Calculated properties

CrMn₃Mo₂ (R3̄m, #166), vanadium at the Mo position, 1 in every 8 substituted by DFT-r2SCAN (remark: doubtful: the cells may be in different spin or electronic states, so their differences needn't come from the stated change) → substitutional energy -2.4 eV
Cu₂S₂SiTe₂Zn (Fmm2, #42), Se at the S position, 1 in every 8 substituted by DFT (LDA) (remark: doubtful: it includes the strain energy of another functional's geometry) → substitutional energy 0.4 eV
TaNbCo3Cu (R3m), W substituting for Ta, 1 in 4 by DFT-PBEsol → substitutional energy 0.7 eV
W5Mo3 (R32), (10-10) surface, 4.1 Å film by MACE-MPA-0 (machine-learned potential) → surface formation energy 3.0 J m-2
Ba₂IrO₄ (I4/mmm, #139) by TM (remark: doubtful: it includes the strain energy of another functional's geometry) → formation energy per atom -2.0 eV/atom
(100) Cu₂RhSc surface (I4/mmm, #139), t_film = 5.5 Å by DFT-r2SCAN → electronic DOS in a window of about ±0.2 eV centered on the Fermi energy 0.666 states/eV per atom
hexagonal moly disilicide by DFT-r2SCAN → median energy of optical excitations 3.298 eV
GaMgPdRh (F4̄3m, #216) by r2SCAN+D3(BJ) → electronic DOS in a window of about ±0.4 eV centered on the Fermi energy 0.365 states/eV per atom
Nb2Sn (I4/mmm), (001) surface, 9.1 Å film by DFT-HSE06 → calculated band gap 0.0 eV
PtSSe₃Zr (Cm, #8), freestanding sheet, 2L by sX-LDA → calculated band gap 0.6 eV
Br₄F₂OsRb₂ (C2/m, #12), O at the F position, 1 in every 8 substituted by r2SCAN+D3(BJ)-ATM (remark: doubtful: it includes the strain energy of another functional's geometry) → substitutional energy 1.6 eV
2H-niobium(IV) selenide, I at the Se position, 1 in every 16 substituted by HISS (remark: doubtful: the cells may differ in a second way, such as a distortion that only some of them made, so their differences needn't come from the stated change) → electronic DOS in a window of about ±0.4 eV centered on the Fermi energy 0.399 states/eV per atom
Pb3SnO (Pm-3m) by SevenNet-l3i5 (machine-learned potential) → formation energy per atom -0.3 eV/atom
AgAuIn₆Ni₄ (P2/m, #10), neutral antisite Au on the In sublattice (next to 1 Ag, 1 Au, 3 In and 4 Ni), calculated in a cell of 36 atoms by HISS → electronic DOS in a window of about ±0.4 eV centered on the Fermi energy 0.351 states/eV per atom
MgCdO2 (Pmmn), (100) surface, 9.4 Å film by DFT-HSE06 → E_vac − E_VBM 5.3 eV
Mo₂NbW₃ (P4/mmm, #123), Mn at the W position (next to 8 W), 1 in every 12 substituted by DFT-PBEsol → substitutional energy 0.7 eV
CaY2Te3 (P-3m1) by LAK → electronic DOS in a window of about ±0.4 eV centered on the Fermi energy 0.378 states/eV per atom
(110) CoNi₂Sn₄ surface (C2/m, #12), t_film = 3.8 Å by DFT-PBEsol (remark: doubtful) → magnetization M 0.3 μB/atom
Au₄CoMg₆Ni (I4/mmm, #139) by DFT-PBEsol (remark: doubtful: it relaxed to a cell whose proportions differ from the given one's by over 8%) → calculated band gap 0.0 eV
Sb4Te2S (R-3m), neutral Sb-on-S antisite, 28-atom cell by HSE06+D3(BJ) → calculated gap between the highest occupied and lowest unoccupied levels 0.000 eV
eta-uranic oxide, W at the U position, 1 in every 8 substituted by DFT-HSE06 → calculated maximum gap around the Fermi energy 3.562 eV, calculated gap between the highest occupied and lowest unoccupied levels 3.562 eV; vs measured: undoped UO3 (phase not stated): band gap 2.3 eV
SrCaHgP2 (Cmc21), (110) surface, 12.3 Å film by r2SCAN+D4 → surface formation energy 1.1 J m-2
IrPd₂Te₆ (P3̄1m, #162), neutral missing Te atom, 27 atoms per supercell, pure elements as reference by BEEF-vdW (remark: doubtful: it includes the strain energy of another functional's geometry) → formation energy 1.5 eV
InMg₅ (Amm2, #38) by DFT (LDA) (remark: doubtful: it includes the strain energy of another functional's geometry) → formation energy per atom 0.0 eV/atom
(100) ordered Ca₃Ga₀.₅Al₀.₅ surface (I4/mmm, #139), t_film = 5.2 Å by DFT-PBEsol (remark: doubtful) → electronic DOS in a window of about ±0.2 eV centered on the Fermi energy 0.947 states/eV per atom
MoAl (Fd-3m), (001) surface, 6.2 Å film by TM → work function 4.0 eV
GaLa₄Sb (C2/c, #15), neutral antisite La on the Sb sublattice, calculated in a cell of 24 atoms by DFT-r2SCAN → mean radial displacement of the defect's first coordination shell (positive outward) 0.063 Å, maximum host-atom displacement Δr_max 0.165 Å
AsP₃ (R3, #146), neutral antisite As on the P sublattice, supercell of 36 atoms, under arsenic-rich conditions by DFT-PBEsol → formation energy 0.2 eV
(112̄0) NiO₆RuSr surface (P312, #149), t_film = 10.0 Å by DFT-r2SCAN → conduction band minimum below the vacuum level 5.7 eV
Ba₆F₂NO₃ (C2/m, #12), neutral missing Ba atom (site 2 of 2), calculated in a cell of 36 atoms by HISS → electronic DOS in a window of about ±0.4 eV centered on the Fermi energy 0.130 states/eV per atom
YScRuAg (P4mm) by DFT-r2SCAN → atomic volume 20 Å³/atom
F₂O₃Te₂ (P1̄, #2) by r2SCAN+D3(BJ) → atomic volume 14 Å³/atom